Q: What does LAK give for wurtzite InN [P6_3mc] (-2.25% biaxial strain in the (0001) plane)?
A: The lowest q = 0 optical phonon frequency ν_opt (minus sign if imaginary) is 90.71 cm^-1.

Q: What does GGA-PBEsol give for cubic perovskite SrTiO3 (+1% uniaxial strain along [110])?
A: The lowest q = 0 optical phonon frequency ν_opt (minus sign if imaginary) is -108.5 cm^-1 and the one-third of the trace of the high-frequency dielectric tensor is 6.390.
Experiment gives unstrained SrTiO3 (perovskite, Pm-3m) an electronic permittivity of 5.2.

Q: What does vdW-DF-C09 give for MgAg2La [Fm-3m]?
A: The lowest q = 0 optical phonon frequency ν_opt (minus sign if imaginary) is 74.88 cm^-1.

Q: What does GGA-PBEsol give for 3C-SiC [F-43m] (+2% biaxial strain in the (111) plane, other dimensions held)?
A: The lowest q = 0 optical phonon frequency ν_opt (minus sign if imaginary) is 743.5 cm^-1, the one-third of the trace of the high-frequency dielectric tensor is 7.193, the directionally averaged long-wavelength refractive index is 2.682 and the optical birefringence (extraordinary minus ordinary) is -0.032.
In experiments on unstrained SiC (3C, F-43m), the electronic permittivity is 6.52 (index squared extrapolated to zero photon energy, refractive index extrapolation). In experiments on unstrained SiC (moissanite, P63mc), the size of the birefringence is 0.043 (synthetic). In experiments on unstrained SiC (β, F-43m), the refractive index is 2.647 (at 589 nm).

Task: estimate the rev-vdW-DF2 result for ZnCl2 [R-3m] (on the lattice of NiCl2).
Answer: lowest q = 0 optical phonon frequency ν_opt (minus sign if imaginary) 131.2 cm^-1

Task: estimate the PET-OMat-S (machine-learned potential) result for Y2Ru3Fe3Si4 [P2/m].
Answer: lowest q = 0 optical phonon frequency ν_opt (minus sign if imaginary) -25.90 cm^-1

Q: What does PET-OMat-S (machine-learned potential) give for WVO4 [Cmmm] (remark: doubtful: it relaxed to a cell whose proportions differ from the given one's by over 8%)?
A: The lowest q = 0 optical phonon frequency ν_opt (minus sign if imaginary) is 153.4 cm^-1.

Task: estimate the GGA-PBEsol result for MgSnN2 [R3m] (on the lattice of MgGeN2).
Answer: lowest q = 0 optical phonon frequency ν_opt (minus sign if imaginary) 70.27 cm^-1